* beta-Si3N4 (P63/m), P on Si's site next to interstitial O, charge 0, spin 1/2, about Cs symmetry, nucleus: N with 3 Si at 1.74 to 1.75 Å, 2.8 Å from the atom with the most spin, mean of 2 alike: hybrid DFT (HSE06) ¹⁴N isotropic hyperfine coupling constant 5.87 MHz, ¹⁴N anisotropic hyperfine constant b (A∥ = a + 2b) 3.69 MHz, e²Qq/h (¹⁴N) -1.88 MHz, EFG asymmetry parameter η 0.12, spin density integrated over the atom's Voronoi cell 0.063 electrons, s-projected spin magnetization within the atom's PAW sphere 0.003 electrons
* wurtzite GaN (P63mc), Mn on Ga's site, charge 0, spin 2, about C3v symmetry, nucleus: N with 3 Ga at 1.92 to 1.96 Å and 1 Mn at 2.00 Å, 2.0 Å from the atom with the most spin, mean of 3 alike: DD-PBE0 on HSE06 geometries ¹⁴N isotropic hyperfine coupling constant 2.72 MHz, ¹⁴N anisotropic hyperfine constant b (A∥ = a + 2b) -0.70 MHz, e²Qq/h (¹⁴N) -1.16 MHz, spin density integrated over the atom's Voronoi cell 0.062 electrons
* sinoite (disilicon dinitride oxide), complex formed by a N antisite on the O site and an O monovacancy, charge +2, spin 1/2, about Cs symmetry, nucleus: N with 2 Si at 1.68 Å, part of the defect and with the most spin: r²SCAN on HSE06 geometries (remark: in a test radical the isotropic part was over 25% off the all-electron value) ¹⁴N isotropic hyperfine coupling constant 48.1 MHz, ¹⁴N anisotropic hyperfine constant b (A∥ = a + 2b) 36.3 MHz
* wurtzite AlN (P63mc), interstitial N, charge -2, spin 1/2, about Cs symmetry, nucleus: N with 4 Al at 1.82 to 1.97 Å, 2.46 Å from the atom with the most spin: PBEsol on HSE06 geometries (remark: this charge is never the stable one) ¹⁴N isotropic hyperfine coupling constant 16.4 MHz, ¹⁴N anisotropic hyperfine constant b (A∥ = a + 2b) 3.24 MHz, e²Qq/h (¹⁴N) -0.58 MHz, spin density integrated over the atom's Voronoi cell 0.067 electrons